| crystal | symmetry | theory | formation energy [eV/atom] |
|---|---|---|---|
| Al5 Ir1 Rh4 | P4/mmm | PET-OMat-S (machine-learned potential) | -1.06 |